formula	space group	theory	result
cerium yttrium nitride (Ce₃YN₄)	Cmmm, orthorhombic	r2SCAN meta-GGA	number of electrons in occupied 2p states per N atom 4.0; centre of gravity of the occupied N 2p states with respect to the Fermi energy -2.94 eV
Sr-Pt-Al compound Sr₄Pt₉Al₁₃	P6̄m2, hexagonal	r2SCAN meta-GGA	number of electrons in occupied 5d states per Pt atom 9.1; centre of gravity of the occupied Pt 5d states with respect to the Fermi energy -3.91 eV; number of electrons in occupied 3p states per Al atom 2.2; centre of gravity of the occupied Al 3p states with respect to the Fermi energy -3.56 eV
La-Rh-Ag-In compound La₂RhAgIn	P2₁/m, monoclinic	r2SCAN meta-GGA	number of electrons in occupied 4d states per Ag atom 9.7; centre of gravity of the occupied Ag 4d states with respect to the Fermi energy -5.13 eV; number of electrons in occupied 5s states per In atom 1.2; centre of gravity of the occupied In 5s states with respect to the Fermi energy -5.65 eV; number of electrons in occupied 5p states per In atom 2.2; centre of gravity of the occupied In 5p states with respect to the Fermi energy -2.36 eV
NaLiTlSb	F-43m	r2SCAN meta-GGA	number of electrons in occupied 6s states per Tl atom 1.8; centre of gravity of the occupied Tl 6s states with respect to the top of the valence band -5.76 eV; number of electrons in occupied 6p states per Tl atom 1.7; number of electrons in occupied 5s states per Sb atom 1.7; centre of gravity of the occupied Sb 5s states with respect to the top of the valence band -8.35 eV; number of electrons in occupied 5p states per Sb atom 4.1
CCo₂SiSnY₂	Cm, monoclinic	r2SCAN meta-GGA	number of electrons in occupied 4d states per Y atom 2.1; centre of gravity of the occupied Y 4d states with respect to the Fermi energy -2.83 eV; number of electrons in occupied 3d states per Co atom 7.9; centre of gravity of the occupied Co 3d states with respect to the Fermi energy -2.41 eV; number of electrons in occupied 5s states per Sn atom 1.3; centre of gravity of the occupied Sn 5s states with respect to the Fermi energy -8.17 eV
niobium telluride (NbTe₂)	R3m, rhombohedral	r2SCAN+rVV10	number of electrons in occupied 4d states per Nb atom 4.3; centre of gravity of the occupied Nb 4d states with respect to the Fermi energy -2.37 eV; number of electrons in occupied 5s states per Te atom 1.8; centre of gravity of the occupied Te 5s states with respect to the Fermi energy -11.16 eV; number of electrons in occupied 5p states per Te atom 4.2; centre of gravity of the occupied Te 5p states with respect to the Fermi energy -2.78 eV
La-Ir-Pd compound La₃IrPd	C2/m, monoclinic	r2SCAN meta-GGA	number of electrons in occupied 5d states per La atom 2.0; centre of gravity of the occupied La 5d states with respect to the Fermi energy -2.12 eV; number of electrons in occupied 4f states per La atom 0.2; centre of gravity of the occupied La 4f states with respect to the Fermi energy -2.34 eV; number of electrons in occupied 5d states per Ir atom 8.0; centre of gravity of the occupied Ir 5d states with respect to the Fermi energy -2.81 eV
francium lithium thallium chloride (Fr₂LiTlCl₆)	Fm3̄m, cubic	r2SCAN+rVV10	number of electrons in occupied 6s states per Tl atom 1.0; centre of gravity of the occupied Tl 6s states with respect to the top of the valence band -5.64 eV; number of electrons in occupied 6p states per Tl atom 1.3; number of electrons in occupied 3p states per Cl atom 5.6; centre of gravity of the occupied Cl 3p states with respect to the top of the valence band -0.95 eV
cesium iron aluminum fluoride (CsFeAlF₆)	Pnma, orthorhombic	r2SCAN+U	number of electrons in occupied 5p states per Cs atom 6.0; centre of gravity of the occupied Cs 5p states with respect to the top of the valence band -7.85 eV; number of electrons in occupied 3d states per Fe atom 6.1; centre of gravity of the occupied Fe 3d states with respect to the top of the valence band -3.19 eV; number of electrons in occupied 3p states per Al atom 0.5; centre of gravity of the occupied Al 3p states with respect to the top of the valence band -7.00 eV
neodymium cobalt boride (Nd₃Co₁₃B₂)	P6/mmm, hexagonal	r2SCAN meta-GGA	number of electrons in occupied 5d states per Nd atom 2.5; centre of gravity of the occupied Nd 5d states with respect to the Fermi energy -2.86 eV; number of electrons in occupied 3d states per Co atom 7.8; centre of gravity of the occupied Co 3d states with respect to the Fermi energy -2.57 eV; number of electrons in occupied 2p states per B atom 2.7; centre of gravity of the occupied B 2p states with respect to the Fermi energy -3.96 eV
C₆CoN₆Y	P6₃/mmc, hexagonal	r2SCAN meta-GGA	number of electrons in occupied 2p states per N atom 3.6; centre of gravity of the occupied N 2p states with respect to the top of the valence band -2.29 eV
copper gold germanide (Cu₅AuGe)	Cmmm, orthorhombic	r2SCAN meta-GGA	number of electrons in occupied 3d states per Cu atom 9.8; centre of gravity of the occupied Cu 3d states with respect to the Fermi energy -2.98 eV; number of electrons in occupied 5d states per Au atom 9.7; centre of gravity of the occupied Au 5d states with respect to the Fermi energy -4.86 eV; number of electrons in occupied 4s states per Ge atom 1.6; centre of gravity of the occupied Ge 4s states with respect to the Fermi energy -8.84 eV
BTe₃Y₄	Cmmm, orthorhombic	r2SCAN+rVV10	number of electrons in occupied 4d states per Y atom 2.0; centre of gravity of the occupied Y 4d states with respect to the Fermi energy -2.82 eV; number of electrons in occupied 2p states per B atom 2.7; centre of gravity of the occupied B 2p states with respect to the Fermi energy -1.17 eV; number of electrons in occupied 5s states per Te atom 1.6; centre of gravity of the occupied Te 5s states with respect to the Fermi energy -12.23 eV
BaOSnTe	Pnma, orthorhombic	r2SCAN+rVV10	number of electrons in occupied 5p states per Ba atom 5.9; centre of gravity of the occupied Ba 5p states with respect to the top of the valence band -12.67 eV; number of electrons in occupied 5s states per Sn atom 1.7; centre of gravity of the occupied Sn 5s states with respect to the top of the valence band -5.72 eV; number of electrons in occupied 5p states per Sn atom 1.7; centre of gravity of the occupied Sn 5p states with respect to the top of the valence band -3.19 eV
lanthanum copper germanide (La₂Cu₅Ge₃)	Ibam, orthorhombic	r2SCAN meta-GGA	number of electrons in occupied 4s states per Ge atom 1.5; centre of gravity of the occupied Ge 4s states with respect to the Fermi energy -8.64 eV; number of electrons in occupied 4p states per Ge atom 3.3; centre of gravity of the occupied Ge 4p states with respect to the Fermi energy -2.82 eV
iridium niobium sulfide (IrNb₉S₂₀)	P1̄, triclinic	r2SCAN+rVV10	number of electrons in occupied 5d states per Ir atom 7.4; centre of gravity of the occupied Ir 5d states with respect to the Fermi energy -3.81 eV; number of electrons in occupied 4d states per Nb atom 4.0; number of electrons in occupied 3p states per S atom 4.4; centre of gravity of the occupied S 3p states with respect to the Fermi energy -3.65 eV
Y3Au2Ge4	C2/m	r2SCAN meta-GGA	number of electrons in occupied 4d states per Y atom 2.1; centre of gravity of the occupied Y 4d states with respect to the Fermi energy -2.74 eV; number of electrons in occupied 5d states per Au atom 9.5; centre of gravity of the occupied Au 5d states with respect to the Fermi energy -5.71 eV; number of electrons in occupied 4s states per Ge atom 1.4; centre of gravity of the occupied Ge 4s states with respect to the Fermi energy -9.30 eV
scandium aluminum germanide (Sc₂AlGe₂)	Immm, orthorhombic	r2SCAN meta-GGA	number of electrons in occupied 4p states per Ge atom 3.1; centre of gravity of the occupied Ge 4p states with respect to the Fermi energy -3.20 eV
Mg-Au-Ga compound MgAu₅Ga	P4/mmm, tetragonal	r2SCAN meta-GGA	number of electrons in occupied 5d states per Au atom 9.7; centre of gravity of the occupied Au 5d states with respect to the Fermi energy -4.71 eV; number of electrons in occupied 4s states per Ga atom 1.4; centre of gravity of the occupied Ga 4s states with respect to the Fermi energy -7.06 eV; number of electrons in occupied 4p states per Ga atom 2.6; centre of gravity of the occupied Ga 4p states with respect to the Fermi energy -4.13 eV
strontium thorium telluride (Sr₃ThTe₇)	Imm2, orthorhombic	r2SCAN+rVV10	number of electrons in occupied 6d states per Th atom 2.5; number of electrons in occupied 5f states per Th atom 0.6; centre of gravity of the occupied Th 5f states with respect to the Fermi energy -1.18 eV; number of electrons in occupied 5s states per Te atom 1.8; centre of gravity of the occupied Te 5s states with respect to the Fermi energy -10.36 eV; number of electrons in occupied 5p states per Te atom 4.7
Cs2HgPb	Cmcm	r2SCAN meta-GGA	number of electrons in occupied 5p states per Cs atom 6.0; centre of gravity of the occupied Cs 5p states with respect to the top of the valence band -10.41 eV; number of electrons in occupied 5d states per Hg atom 9.9; centre of gravity of the occupied Hg 5d states with respect to the top of the valence band -7.25 eV; number of electrons in occupied 6s states per Pb atom 1.8; centre of gravity of the occupied Pb 6s states with respect to the top of the valence band -7.99 eV
Ba2CrTe3	Pnma	r2SCAN+rVV10	number of electrons in occupied 5p states per Ba atom 6.0; centre of gravity of the occupied Ba 5p states with respect to the Fermi energy -13.58 eV; number of electrons in occupied 3d states per Cr atom 4.9; centre of gravity of the occupied Cr 3d states with respect to the Fermi energy -1.73 eV; number of electrons in occupied 5s states per Te atom 1.8; centre of gravity of the occupied Te 5s states with respect to the Fermi energy -10.71 eV
hafnium zirconium germanide (HfZr₄Ge₄)	P4₁2₁2, tetragonal	r2SCAN meta-GGA	number of electrons in occupied 5d states per Hf atom 3.2; centre of gravity of the occupied Hf 5d states with respect to the Fermi energy -1.96 eV; number of electrons in occupied 4d states per Zr atom 3.1; centre of gravity of the occupied Zr 4d states with respect to the Fermi energy -2.00 eV; number of electrons in occupied 4s states per Ge atom 1.3; centre of gravity of the occupied Ge 4s states with respect to the Fermi energy -9.00 eV
Sr-Rh-Pd-Al compound SrRhPdAl₅	Imm2, orthorhombic	r2SCAN meta-GGA	number of electrons in occupied 4d states per Rh atom 8.6; centre of gravity of the occupied Rh 4d states with respect to the Fermi energy -3.01 eV; number of electrons in occupied 4d states per Pd atom 9.3; centre of gravity of the occupied Pd 4d states with respect to the Fermi energy -4.22 eV; number of electrons in occupied 3p states per Al atom 2.2; centre of gravity of the occupied Al 3p states with respect to the Fermi energy -3.17 eV
lanthanum nickel gallium arsenide (LaNi₂GaAs)	P4/nmm, tetragonal	r2SCAN meta-GGA	number of electrons in occupied 4p states per As atom 3.8; centre of gravity of the occupied As 4p states with respect to the Fermi energy -3.97 eV
Hf-In-Bi compound Hf₁₂In₃Bi	P4/mmm, tetragonal	r2SCAN meta-GGA	number of electrons in occupied 6s states per Bi atom 1.5; centre of gravity of the occupied Bi 6s states with respect to the Fermi energy -12.22 eV; number of electrons in occupied 6p states per Bi atom 3.5; centre of gravity of the occupied Bi 6p states with respect to the Fermi energy -4.14 eV
F₆RbSb	R3̄, rhombohedral	r2SCAN meta-GGA	number of electrons in occupied 2p states per F atom 5.6; centre of gravity of the occupied F 2p states with respect to the top of the valence band -1.16 eV
potassium manganese tin oxide (K₂MnSn₃O₈)	R3m, rhombohedral	r2SCAN+U	number of electrons in occupied 5p states per Sn atom 0.9; centre of gravity of the occupied Sn 5p states with respect to the top of the valence band -4.96 eV; number of electrons in occupied 2p states per O atom 5.1; centre of gravity of the occupied O 2p states with respect to the top of the valence band -3.51 eV
Cu6Zn3Sn3Se4S8	Cm	r2SCAN meta-GGA	number of electrons in occupied 5p states per Sn atom 2.0; number of electrons in occupied 4p states per Se atom 4.8; centre of gravity of the occupied Se 4p states with respect to the top of the valence band -3.71 eV; number of electrons in occupied 3p states per S atom 4.9; centre of gravity of the occupied S 3p states with respect to the top of the valence band -4.27 eV
calcium zinc bismuth antimonide (CaZn₂BiSb)	P3m1, trigonal	r2SCAN+rVV10	number of electrons in occupied 3d states per Zn atom 10; centre of gravity of the occupied Zn 3d states with respect to the Fermi energy -7.87 eV; number of electrons in occupied 6s states per Bi atom 1.8; centre of gravity of the occupied Bi 6s states with respect to the Fermi energy -11.45 eV; number of electrons in occupied 6p states per Bi atom 4.7; centre of gravity of the occupied Bi 6p states with respect to the Fermi energy -2.75 eV
nickel palladium arsenide (NiPd₂As₄)	C2/m, monoclinic	r2SCAN meta-GGA	number of electrons in occupied 4p states per As atom 3.4; centre of gravity of the occupied As 4p states with respect to the Fermi energy -3.99 eV
As₄ClFrO₆	P6/mmm, hexagonal	r2SCAN+rVV10	number of electrons in occupied 4s states per As atom 1.4; centre of gravity of the occupied As 4s states with respect to the top of the valence band -7.08 eV; number of electrons in occupied 4p states per As atom 1.7; centre of gravity of the occupied As 4p states with respect to the top of the valence band -4.14 eV; number of electrons in occupied 2p states per O atom 4.9; centre of gravity of the occupied O 2p states with respect to the top of the valence band -3.63 eV